{"formula": "amorphous InGaZnO4", "case": "Ga atom (bonded to 6 O; 3.90 Å from the defect) at an O vacancy with one H 2.6 Å away (charge -1; as H on metal; the missing O was bonded to 1 In, 1 Ga and 1 Zn; the metals nearest to the vacant site are In at 1.5 Å, Ga at 1.6 Å, Ga at 2.6 Å, Ga at 3.5 Å and Ga at 3.6 Å)", "xc": "HSE06 on r2SCAN geometries", "remark": "such values missed their lab check; a learned potential made the glass; the structure isn't a minimum in HSE06; metals trap two of the electrons, and in HSE06 such forms are almost never as stable as charge +1", "quadrupole coupling C_Q of ⁷¹Ga [MHz]": 12.1}
{"formula": "aminated m-HfO2(001) surface with bridging NH2 and bridging OH coverages of 3.8 and 3.8 nm⁻², respectively", "case": "F atom (bonded to Mo, and to Hf of the surface; one of 2 alike) of intact adsorbed MoF6, coverage 0.95 per nm²", "xc": "r2SCAN ΔSCF on r2SCAN+rVV10 geometries", "remark": "its lab check passed, but had no case like this; the surface is metastable, as it has a lower form; at best metastable, as a reacted form is lower", "core-level F 1s binding energy (from the vacuum level of the adsorbate-free surface, calibrated to one measured line) [eV]": 689.30}
{"formula": "[Zn(C2H4NO2)3]⁻ in aqueous solution", "case": "octahedral, singlet, ligand bound by 3 amine N and 3 carboxyl O; ligand, in any protonation state: glycinate", "xc": "ωB97M-V/SMD//B3LYP-D4 with 12 explicit outer waters", "total intrinsic atomic orbital charge on the outer waters [e]": -0.48}
{"formula": "reaction Ru(C2H5)Cp(CO)2* + H* → Ru(C2H5)(CO)2* + CpH* on Ru(10-15) precovered with 11.8 H per nm²", "case": "1.69 nm² cell", "xc": "optB88-vdW//rev-vdW-DF2", "remark": "the same calculation in rev-vdW-DF2 missed its lab check on clean surfaces' barriers; only an estimate, as no saddle converged", "activation barrier from the separately adsorbed reactants [eV]": 2.60}
{"formula": "amorphous mixed oxide of indium, gallium and zinc in the atomic proportions 5:1:6", "case": "In atom (bonded to 6 O at 2.07 to 2.32 Å), defect-free, quenched sample 5", "xc": "r2SCAN with semicore states", "remark": "such values missed their lab check, which had only other elements; a learned potential made the glass", "quadrupole coupling C_Q of ¹¹⁵In [MHz]": 209}
{"formula": "diamond-cubic Ge", "sg": "Fd-3m", "case": "In on Ge's site next to N on Ge's site, in its lowest form at each charge", "xc": "r2SCAN", "transition level above valence band (0/-1) [eV]": 0.29, "pressure coefficient of the transition level's height above the valence band (0/-1) [meV/GPa]": 26, "pressure coefficient of the transition level's depth below the conduction band (0/-1) [meV/GPa]": 20}
{"formula": "O-site N with added H close to the a-Al2O3/a-InGaZnO4 interface", "case": "6.5 Å into the amorphous InGaZnO4 from interface 1", "xc": "HSE06", "remark": "one site in one model; the glass itself may hold the carrier; the passivant doesn't stay bonded at the defect; includes a wider rearrangement of the stack; this method missed its lab check", "transition level above valence band of amorphous InGaZnO4 (+3/0) [eV]": 2.13}
{"formula": "titania", "sg": "P42/mnm, #136", "case": "rutile-type structure, in shear on (010) along [001], other stresses relaxed", "xc": "RPBE", "remark": "the same calculation in r2SCAN missed its lab check; in r2SCAN an instability sets in before the peak", "ideal shear strength (first peak of the true stress) [GPa]": 24.0}
{"formula": "Re", "sg": "P63/mmc", "case": "free-standing 0.74 nm diameter [0001] nanowire, 13 atoms per repeat", "xc": "r2SCAN", "share of the bulk's bonds lost in the ideal cut (bonds of up to 3.29 Å) [%]": 35, "share of undercoordinated atoms in the ideal cut [%]": 92}
{"formula": "a-InGaO (In:Ga = 1:1)", "case": "Ga atom (neighbours O at 1.86, 1.87, 2.00 and 2.03 Å; H at 1.65 Å; nearest metal In at 3.05 Å; 1.65 Å from the defect) at an O vacancy holding one H (charge +1; as H on metal; the missing O was bonded to 1 In and 2 Ga; nearest metals Ga at 1.9 Å, In at 2.2 Å, Ga at 2.4 Å, Ga at 2.9 Å and Ga at 3.5 Å)", "xc": "r2SCAN", "remark": "such values missed their lab check; a learned potential made the glass", "quadrupole coupling C_Q of ⁷¹Ga [MHz]": 19.4, "field-gradient asymmetry η": 0.76}
{"formula": "α-cristobalite SiO2(101) with 4.9 single silanols per nm²", "case": "band of the O-H stretch of OH bonded to Hf and Si (one mode per cell) at the reacting site before the step Hf-O-H* + SiMe3(NMe2) → Hf-O-SiMe3* + HNMe2 (earlier: HfCl4 binds at O-H and loses Cl as HCl, then H2O replaces the grafted group's Cl with OH, releasing HCl (three times)), 1.6 nm² cell", "xc": "rev-vdW-DF2", "remark": "not checked against measurements", "infrared intensity (per cell, field normal to the surface) [km/mol]": 13}
{"formula": "gallium antimonide", "sg": "F-43m, #216", "case": "PKA on the Sb sublattice, bonded to 4 Ga, 144-atom cell at 0 K, kicked along [0.32 -0.48 1], 26° from pointing at a bonded neighbour, on a line that passes 1.2 Å from the Ga atom 2.4 Å ahead, one trajectory after a recoil of 11.9 eV", "xc": "r2SCAN", "remark": "not checked against measurements", "potential energy over the perfect crystal's (at the trajectory's highest frame) [eV]": 9.50}